{"formula": "zinc-blende GaP", "sg": "F-43m", "case": "complex of nitrogen replacing phosphorus and sulfur replacing phosphorus (NP–SP), Cs-symmetric defect, net charge +1", "xc": "HSE06 at r²SCAN's lattice", "mean distance from N to 4 Ga neighbours (for the defect's N, 64-site cell, one k-point) [Å]": 2.060}